Computed values

## Ca3Bi2Te6 (R-3m)
strained cells' stresses (r2SCAN+rVV10) results
longitudinal modulus, as AMSET was given it: 62 GPa

## Ba4PdAs2 (Cc)
strained cells' stresses (r2SCAN+rVV10) results
longitudinal modulus, as AMSET was given it: 56 GPa

## As2S3 (P63, No. 173), temperature: 600, bands: hse06, carriers: electrons, doping: 21
strained cells' stresses (r2SCAN+rVV10) results
longitudinal modulus, as AMSET was given it: 32 GPa

## NaSrHgBi (P42/mmc, No. 131), temperature: 300, bands: hse06, carriers: holes, doping: 19
strained cells' stresses (r2SCAN+rVV10) results
longitudinal modulus, as AMSET was given it: 60 GPa

## rock-salt PbTe, temperature: 300, bands: hse06, carriers: holes, doping: 19
strained cells' stresses (r2SCAN+rVV10) results
longitudinal modulus, as AMSET was given it: 81 GPa

## MgGe3Te4 (R3m), temperature: 600, bands: hse06, carriers: holes, doping: 19
strained cells' stresses (r2SCAN+rVV10) results
longitudinal modulus, as AMSET was given it: 80 GPa

## CuAuGa2Te4 (Pc, No. 7), temperature: 600, bands: hse06, carriers: holes, doping: 19
strained cells' stresses (r2SCAN) results
longitudinal modulus, as AMSET was given it: 86 GPa

## scheelite-type LuVO4 (I41/a)
strained cells' stresses (r2SCAN) results
longitudinal modulus, as AMSET was given it: 255 GPa